Computed values

- La2NiAl7 (I41md): r2SCAN compression modulus 81 GPa
- cobalt orthogermanate (Co2GeO4) (I-42d): r2SCAN compression modulus 113 GPa; vs experiment: Co2GeO4 (Fd-3m): bulk modulus 192 GPa
- Co9NbTa2 (P-3m1): r2SCAN compression modulus 247 GPa
- FeO3 (I222): r²SCAN+U compression modulus 95 GPa
- Be2As2O7 (P-1): r2SCAN compression modulus 194 GPa
- Cu2ZnGeS4 (P-42m): r2SCAN compression modulus 83 GPa
- β-vanadium pentoxide: r²SCAN+U compression modulus 48 GPa; vs experiment: V2O5 (Pmmn): bulk modulus 50 GPa
- YMn2CmO3Se2 (C222): r2SCAN compression modulus 79 GPa